r2SCAN predicts that La2Ag2Zn3 (space group C2/m) has a per-atom electron population of the occupied Zn(3d) states of 10 and an occupied Zn 3d band centre relative to E_F of -7.34 eV.

r2SCAN predicts that BaSr2IrO6 (space group P21/c) has a per-atom electron population of the occupied Ba(5p) states of 5.8, an occupied Ba 5p band center relative to the valence band maximum of -11.22 eV, a per-atom electron population of the occupied Ir(5d) states of 6.0, an occupied Ir 5d band center relative to the valence band maximum of -4.82 eV, a per-atom electron population of the occupied O(2p) states of 5.1 and an occupied O 2p band center relative to the valence band maximum of -2.36 eV.

r2SCAN gives Mn2GaC MAX phase (space group P63/mmc) a per-atom electron population of the occupied Mn(3d) states of 5.6, an occupied Mn 3d band centre relative to E_F of -2.92 eV, a per-atom electron population of the occupied Ga(4s) states of 1.2, an occupied Ga 4s band centre relative to E_F of -6.86 eV, a per-atom electron population of the occupied Ga(4p) states of 2.4 and an occupied Ga 4p band centre relative to E_F of -3.96 eV.

r2SCAN gives Pt2AuIn4 (space group R-3m) a per-atom electron population of the occupied In(5p) states of 1.9 and an occupied In 5p band centre relative to E_F of -3.58 eV.

r2SCAN predicts that ZrCoSi (space group Pnma) has a per-atom electron population of the occupied Zr(4d) states of 3.1, an occupied Zr 4d band centre relative to E_F of -2.48 eV, a per-atom electron population of the occupied Co(3d) states of 7.9, an occupied Co 3d band centre relative to E_F of -2.03 eV, a per-atom electron population of the occupied Si(3p) states of 3.1 and an occupied Si 3p band centre relative to E_F of -3.40 eV.

r2SCAN gives Ag6SbF12 (space group R-3) a per-atom electron population of the occupied Ag(4d) states of 9.8, an occupied Ag 4d band centre relative to E_F of -1.47 eV, a per-atom electron population of the occupied Sb(5s) states of 0.6, an occupied Sb 5s band centre relative to E_F of -10.80 eV, a per-atom electron population of the occupied Sb(5p) states of 0.8 and an occupied Sb 5p band centre relative to E_F of -7.66 eV.

r2SCAN gives Pr2Co15Ga2 (space group R-3m) a per-atom electron population of the occupied Ga(4p) states of 2.6 and an occupied Ga 4p band centre relative to E_F of -4.38 eV.

r2SCAN gives TbRhSb (space group Pnma) a per-atom electron population of the occupied Tb(5d) states of 2.2, an occupied Tb 5d band centre relative to E_F of -2.55 eV, a per-atom electron population of the occupied Rh(4d) states of 8.5, an occupied Rh 4d band centre relative to E_F of -2.39 eV, a per-atom electron population of the occupied Sb(5s) states of 1.4 and an occupied Sb 5s band centre relative to E_F of -10.20 eV.

r2SCAN gives HfAl2Si (space group Cmcm) a per-atom electron population of the occupied Hf(5d) states of 3.4, an occupied Hf 5d band centre relative to E_F of -2.58 eV, a per-atom electron population of the occupied Al(3p) states of 2.1, an occupied Al 3p band centre relative to E_F of -4.52 eV, a per-atom electron population of the occupied Si(3p) states of 2.9 and an occupied Si 3p band centre relative to E_F of -4.63 eV.

r²SCAN+rVV10 gives C14H28N2O8 (space group P-1) a per-atom electron population of the occupied C(2p) states of 2.7, an occupied C 2p band center relative to the valence band maximum of -4.86 eV, a per-atom electron population of the occupied H(1s) states of 0.7, an occupied H 1s band center relative to the valence band maximum of -5.16 eV, a per-atom electron population of the occupied O(2p) states of 4.7 and an occupied O 2p band center relative to the valence band maximum of -2.91 eV.

r2SCAN gives TaRh3Al2 (space group P4/mmm) a per-atom electron population of the occupied Ta(5d) states of 3.8, an occupied Ta 5d band centre relative to E_F of -2.57 eV, a per-atom electron population of the occupied Rh(4d) states of 8.4, an occupied Rh 4d band centre relative to E_F of -3.18 eV, a per-atom electron population of the occupied Al(3p) states of 2.1 and an occupied Al 3p band centre relative to E_F of -4.34 eV.

r2SCAN predicts that SrIrGaAl3 (space group Pmma) has a per-atom electron population of the occupied Al(3p) states of 2.2 and an occupied Al 3p band centre relative to E_F of -3.16 eV.

r²SCAN+rVV10 predicts that NbOICl2 (space group C2) has a per-atom electron population of the occupied Cl(3p) states of 5.3 and an occupied Cl 3p band center relative to the valence band maximum of -2.93 eV.

r²SCAN+rVV10 gives MoRe2Te4 (space group P1) a per-atom electron population of the occupied Te(5p) states of 4.2 and an occupied Te 5p band center relative to the valence band maximum of -3.27 eV.

r2SCAN gives Sc5TiRu6 (space group Cmmm) a per-atom electron population of the occupied Sc(3d) states of 1.8, an occupied Sc 3d band centre relative to E_F of -1.86 eV, a per-atom electron population of the occupied Ti(3d) states of 2.7, an occupied Ti 3d band centre relative to E_F of -1.97 eV, a per-atom electron population of the occupied Ru(4d) states of 7.5 and an occupied Ru 4d band centre relative to E_F of -1.79 eV.

r²SCAN+rVV10 predicts that K2CdTe2 (space group Ibam) has a per-atom electron population of the occupied Te(5p) states of 5.2 and an occupied Te 5p band center relative to the valence band maximum of -1.09 eV.